Within RPA@r2SCAN, HfN [P6_3/mmc, hexagonal] (initialized in the NiAs-type phase) is found to have an energy difference ΔE with respect to the P63/mmc phase of 352.3 meV per atom.
ordered CdS0.5Se0.5 [P3m1, trigonal] was studied in r2SCANh, where its calculated minimum direct band gap equals 1.760 eV.
ordered MnAl0.5In0.5 [P4/mmm, tetragonal] was studied in r2SCAN, where its DOS near E_F (about ±0.2 eV) equals 0.591 states/eV per atom, its average Fermi velocity equals 4.768 10⁵ m/s, its spin polarization near E_F equals -50.27 %, its Hill shear modulus equals 56.41 GPa, its modulus of elasticity (Hill average) equals 137.6 GPa and its elastic modulus C11 equals 154.7 GPa.
Within PBEsol, In4AlN4Sb [R3m, rhombohedral] (biaxially strained by -2% in the (0001) plane) is found to have a volume per atom of 16.6 Å^3/atom.
MgSn2O3 [P3m1] was studied in LDA (remark: doubtful: it relaxed to a cell whose proportions differ from the given one's by over 8%), where its calculated minimum direct band gap equals 0.977 eV.
Within MACE-MPA-0+D3(BJ) (machine-learned potential), 1T-HfSe2 is found to have a volume per atom of 23.9 Å^3/atom.
Be2ZnCd2SSe4 [Cc, monoclinic] (ordered P1 structure with 58% unlike-atom pairs) was studied in PBEsol, where its formation energy equals -0.65 eV per atom.
Y2AgZn4Ga3 [P-4m2, tetragonal] was studied in PET-OMat-S (machine-learned potential), where its volume per atom equals 18.8 Å^3/atom.
Sn4Se5Te3 [P3m1] was studied in rev-vdW-DF2, where its formation energy equals -0.12 eV per atom.
Ge2SnSiO8 [Pmmm] was studied in PBEsol, where its effective mass of electrons equals 0.24 m_e.
Within PET-OMat-S (machine-learned potential), LuZnF5 [C2/c] is found to have a volume per atom of 14.4 Å^3/atom.
Within vdW-DF-cx, C24H16F4I2N2 [P-1, triclinic] is found to have a calculated minimum direct band gap of 3.061 eV.
MgMoN2 [P63/mmc] (+4.5% shear strain between [11-20] and [0001]) was studied in r2SCAN, where its lowest photon energy hν with α ≥ 10 μm⁻¹ equals 2.228 eV, its reflectivity at 589 nm equals 37.53 %, its n at 589 nm equals 4.144, its extinction coefficient at 589 nm equals 0.274, its n at 193 nm equals 2.425 and its extinction coefficient at 193 nm equals 2.068.
Y3Sc3RhPbSi [P-6, hexagonal] (biaxially strained by -3.6% in the (0001) plane) was studied in AM05 (remark: doubtful: the average over energy may be far from the value at the Fermi level itself, and can even change the other way), where its DOS near E_F (about ±0.2 eV) equals 1.061 states/eV per atom.
Within HSE06, CaOsCoC2 [I-4m2, tetragonal] (remark: without LO-TO splitting) is found to have a highest optical phonon frequency at Γ of 638 1/cm.
ordered Cd0.75Hg0.25S [Pm-3m, cubic] was studied in WC, where its DOS near E_F (about ±0.2 eV) equals 0.149 states/eV per atom.